DFT results

When Li diffusion by exchange with a vacancy in Ti₅Si₃ (titanium silicide) in P6₃/mcm (on the Ti sublattice, in a pair with one Ti vacancy) is calculated with r²SCAN, the magnetic moment of Li at the transition state is 0.02 μB, the relaxation volume at the saddle point is 0.3 Å3, the shortest Li-Ti interatomic distance at the saddle point is 2.54 Å and the shortest Li-Si interatomic distance at the saddle point is 2.60 Å.